DFT results

We ran RPBE on an ordered alloy with C on 1 of 16 Si sites in Si (elemental silicon) (Fd-3m, no. 227) (neutral Si15C cell of symmetry F-43m, in shear on (111) along [11-2], other stresses relaxed) and found that its true shear stress τ at γ = 21% is 7.03 GPa, its true shear stress τ at γ = 24.5% is 7.21 GPa, its true shear stress τ at γ = 28% is 7.26 GPa and its true shear stress τ at γ = 31.5% is 7.04 GPa.